Compound  Space group  Theory  Net moment [μB/atom]
BaAgZnF6  C2  r2SCAN  0.11